How well do first-principles methods describe γ-Li3AsO4?

Density: experiment: 3.07 g/cm³ (orthorhombic) | calculated: PBE 2.984 g/cm³